Simulation summary

Task: estimate the HSE06 result for the chalcopyrite-type CuInTe<sub>2</sub> (110) surface (6.5 Å thick film).
Answer: calculated band gap 0.8 eV
Experiment gives bulk CuInTe2 (chalcopyrite, I-42d) a band gap of 0.95 eV (298 K).

Q: What does LDA give for a neutral zinc vacancy (VZn) in rhombohedral ordered Mg<sub>0.5</sub>Zn<sub>0.5</sub>O in #166 (28-atom host supercell, chemical potentials taken from the elemental phases) (remark: doubtful: it includes the strain energy of another functional's geometry)?
A: The ΔE<sub>f</sub> is 5.2 eV.

Q: What does r2SCAN give for YIr2Si2 in I4/mmm?
A: The density of states within about 0.4 eV of the Fermi energy is 0.292 states/eV per atom.

Task: estimate the HSE06 result for tetragonal ordered CdTe<sub>0.5</sub>Se<sub>0.5</sub> in #115.
Answer: calculated band gap 1.3 eV

Task: estimate the PBE result for the neutral germanium self-interstitial (Ge<sub>i</sub>) in monoclinic In<sub>2</sub>Ge<sub>2</sub>O<sub>7</sub> (periodic cell with 33 atoms).
Answer: max. displacement of host atoms 0.812 Å

Q: What does r2SCAN give for a neutral silicon antisite on the germanium site (SiGe) in trigonal ordered Si<sub>0.5</sub>Ge<sub>0.25</sub>Sn<sub>0.25</sub> in #156 (periodic cell with 36 atoms)?
A: The density of states within about 0.4 eV of the Fermi energy is 0.047 states/eV per atom.

Q: What does PBEsol give for a neutral gallium vacancy (VGa) (3-fold site) in orthorhombic Ga<sub>3</sub>AsN<sub>2</sub> in #36 (36-atom host supercell, chemical potentials taken from the elemental phases)?
A: The ΔE<sub>f</sub> is 4.7 eV.

Task: estimate the r2SCAN result for trigonal Pd<sub>5</sub>Ni in #164.
Answer: density of states within about 0.4 eV of the Fermi energy 1.029 states/eV per atom, spin polarization ratio near the Fermi energy -42.19 % and largest single-site spin moment (m<sub>max</sub>) 1.154 μB

Task: estimate the PBEsol result for the rhombohedral PtCoO<sub>2</sub> (11-20) surface in #166 (7.0 Å thick film).
Answer: WF 4.6 eV

Q: What does LDA give for rhombohedral Ti<sub>2</sub>CN in #166 (remark: doubtful: it includes the strain energy of another functional's geometry)?
A: The heat of formation is -1.6 eV atom⁻¹.

Q: What does PBEsol give for the rhombohedral ordered Ga<sub>0.4</sub>Al<sub>0.6</sub>As<sub>0.8</sub>Sb<sub>0.2</sub> (11-20) surface in #160 (8.2 Å thick film)?
A: The CBM depth below vacuum is 4.2 eV.

Task: estimate the PBE result for the (010) surface of Ga in Cmce (11.6 Å film).
Answer: average distance from each atom to its closest neighbor 2.648 Å, film thickness measured between the outermost atomic centers 9.653 Å and minimum nearest-neighbour distance 2.598 Å

Q: What does LDA give for the zinc-blende ZnO (110) surface (6.5 Å thick film)?
A: The ionization potential is 6.4 eV.
Experiment gives ZnO (P63mc) an ionisation energy of 7.82 eV (photoemission threshold).

Q: What does TPSS give for rhombohedral MnBi<sub>2</sub>Te<sub>4</sub> in #166?
A: The net magnetization is 0.7 Bohr magnetons per atom.

Task: estimate the PBEsol result for trigonal TiMoN<sub>2</sub> in #164.
Answer: single-crystal elastic constant C13 183.2 GPa, single-crystal elastic constant C33 799.5 GPa and single-crystal elastic constant C44 271.5 GPa

Q: What does PBEsol give for cubic Te<sub>3</sub>Se<sub>5</sub> in #221?
A: The density of states within about 0.4 eV of the Fermi energy is 0.545 states/eV per atom and the ω<sub>max</sub>(Γ) of the simulation cell is 185.6 cm-1.

Q: What does MACE-MPA-0 (machine-learned potential) give for rhombohedral InGaScAlO<sub>6</sub> in #146?
A: The Θ<sub>D</sub> (elastic) is 581.7 K.

Task: estimate the PBE result for the cubic CsKSnCl<sub>6</sub> (110) surface in #216 (7.4 Å thick film).
Answer: calculated band gap 2.7 eV

Q: What does PET-MAD-S 1.6 (machine-learned potential) give for monoclinic MgVPO<sub>6</sub> in #8 (remark: doubtful: the cell and its end members may not have kept one structure)?
A: The ΔE<sub>mix</sub> vs. C2/m MgV<sub>2</sub>O<sub>6</sub> and C2/m MgP<sub>2</sub>O<sub>6</sub> is -11.46 meV atom⁻¹.

Q: What does HSE06 give for the (001) surface of galena (PbS) in Fm-3m (8.9 Å film)?
A: The calculated E<sub>g</sub>^dir is 1.440 eV.
Experimentally, bulk PbS (rocksalt, Fm-3m) has a smallest direct gap of 0.41 eV (300 K).

Task: estimate the PBEsol result for the (10-10) surface of V2C in P-3m1 (12.4 Å film).
Answer: calculated band gap 0.0 eV
As measured, bulk VC0.5 (alloy, orthorhombic, Pbcn) has a band gap of 0 eV (a metal, no gap).

Q: What does PBE give for a carbon substitutional on nitrogen (CN) (next to 2 Al) in monoclinic YScAl<sub>4</sub>N<sub>6</sub> in #8 (doped with 16.7% carbon)?
A: The cell length a is 5.671 Å, the unit-cell edge length b is 10.35 Å, the c is 5.105 Å, the average distance from the impurity site to the 2 nearest atoms is 2.002 Å and the volumetric strain based on volume per atom is 2.271 %.

Q: What does PBEsol give for Pb8SnSiGe2 in I4/mmm?
A: The density of states within about 0.4 eV of the Fermi energy is 0.412 states/eV per atom.

Q: What does HSE06 give for a neutral Si vacancy (site 3 of 7) in GeSi11 in Pmm2 (24-atom cell) (remark: doubtful)?
A: The total magnetization of the cell is 0.500 μB and the largest single-site spin moment (m<sub>max</sub>) is 0.044 μB.